{"compound": "LiNbO3-type MgTiO3", "space_group": "R3c", "system": "Te substituting for Mg, 1 in 8", "method": "r2SCAN+rVV10", "net spin moment of the cell [μB]": 2, "largest spin moment on one atom [μB]": 0.349}
{"compound": "Cr2MnZnF8", "space_group": "C2/m", "system": "neutral F vacancy (next to 1 Cr and 1 Mn), 24-atom cell", "method": "vdW-DF2", "remark": "not the ground state", "net spin moment of the cell [μB]": 25, "largest spin moment on one atom [μB]": 4.550}
{"compound": "Ba3SrNb2O9", "space_group": "P-3m1", "system": "Cl-for-O substitution (6-fold site), sublattice concentration 1/18", "method": "mBEEF", "remark": "doubtful: the moment doesn't fit the electron count, so bands are partly filled on this k-mesh", "net spin moment of the cell [μB]": 0.859, "largest spin moment on one atom [μB]": 0.219}
{"compound": "NaH2I", "space_group": "P2_1/m", "system": "Te-for-I substitution, sublattice concentration 1/8", "method": "LDA", "net spin moment of the cell [μB]": 1, "largest spin moment on one atom [μB]": 0.330}
{"compound": "Fr2AgBiCl6", "space_group": "Fm-3m", "system": "neutral Cl vacancy, 30-atom host supercell", "method": "r²SCAN", "net spin moment of the cell [μB]": 1, "largest spin moment on one atom [μB]": 0.349}
{"compound": "SrRuP2O8", "space_group": "C2/m", "system": "Ge-for-P substitution, sublattice concentration 1/6", "method": "r²SCAN", "net spin moment of the cell [μB]": 7, "largest spin moment on one atom [μB]": 1.424}
{"compound": "ZnIn2SiO6", "space_group": "R-3", "system": "Fe-for-Si substitution, sublattice concentration 1/4", "method": "HLE17", "net spin moment of the cell [μB]": 2.008, "largest spin moment on one atom [μB]": 1.967}
{"compound": "trirutile-type MgTa2O6", "system": "Ru-for-Ta substitution, sublattice concentration 1/8", "method": "r²SCAN", "net spin moment of the cell [μB]": 3}
{"compound": "ordered Sc0.75In0.125Al0.125N", "space_group": "P-42m", "system": "neutral Sc vacancy (site 2 of 3), 32-atom host supercell", "method": "HSE06", "remark": "doubtful", "net spin moment of the cell [μB]": 0.500, "largest spin moment on one atom [μB]": 0.074}
{"compound": "CuBC4N4", "space_group": "P-43m", "system": "Cd substituting for B, 1 in 4", "method": "PBEsol", "net spin moment of the cell [μB]": 1, "largest spin moment on one atom [μB]": 0.189}
{"compound": "BaB2GeO6", "space_group": "R-3", "system": "Al substituting for Ge, 1 in 7", "method": "PBEsol", "net spin moment of the cell [μB]": 1, "largest spin moment on one atom [μB]": 0.070}
{"compound": "Mn2Al5", "space_group": "R-3m", "system": "vanadium-for-Mn substitution, sublattice concentration 1/8", "method": "LDA", "remark": "doubtful", "net spin moment of the cell [μB]": 0.000}